Simulation summary

1. Ti8Na3B18 (P-6m2): r2SCAN+rVV10 formation energy -0.90 eV/atom
2. Re3Ge7 (Cmcm): r2SCAN shear modulus 109 GPa, Young's modulus 268 GPa
3. CsCl-type RuSi (Pm-3m): r2SCAN shear modulus 122 GPa, Young's modulus 321 GPa
4. CaGe2O5 (Pbca): r2SCAN density 5.04 g/cm³, energy above competing phases 80 meV/atom, cohesive energy 5.21 eV/atom [experiment: CaGe2O5 (phase not stated): density = 4.86 g/cm³]
5. Sn5As6 (P-3m1), no spin: r2SCAN density 6.49 g/cm³, cohesive energy 3.01 eV/atom, states at Fermi level 0.438 per eV per atom
6. LiRhZnSn (F-43m): r2SCAN+rVV10 density 8.15 g/cm³, energy above competing phases 14 meV/atom, cohesive energy 3.61 eV/atom, states at Fermi level 0.34 per eV per atom
7. PdNiTi6 (Pm-3): r2SCAN density 6.05 g/cm³, energy above competing phases 18 meV/atom, cohesive energy 4.87 eV/atom, states at Fermi level 0.90 per eV per atom
8. AlIn5Ba6K6P12 (P2/c): HSE06 calculated band gap 1.99 eV
9. rocksalt cadmium(II) oxide: HSE06 calculated band gap 0.90 eV [experiment: optical gap = 2.3 eV (direct)]
10. Mo4KO6 (P4/mbm), (110) facet: PBEsol surface energy 0.65 J/m2
11. CaGeI4 (Cmmm): r2SCAN magnetic moment 0.00 μB/atom
12. BeSiSb2 (I-42d): r2SCAN+rVV10 formation energy 0.04 eV/atom
13. AlNi2La2 (Immm): r2SCAN density 6.72 g/cm³, energy above competing phases 24 meV/atom, cohesive energy 4.55 eV/atom, states at Fermi level 0.75 per eV per atom
14. germanium arsenide (R3m): rev-vdW-DF2 density 5.02 g/cm³, energy above competing phases 26 meV/atom, states at Fermi level 0.07 per eV per atom [experiment: GeAs (tetragonal high-pressure phase (distorted NaCl), quenched, I4mm): density = 6.1 g/cm³ (X-ray density)]
15. Ba2LaCu3O7 (Pmmm), (001) surface: r2SCAN adsorption energy of H by r2SCAN -1.75 eV, adsorption energy of CH3 by r2SCAN -0.30 eV, adsorption energy of H less that of CH3 by r2SCAN -1.45 eV
16. α-manganese(II) telluride, (20-23) facet: r2SCAN surface energy 0.40 J/m2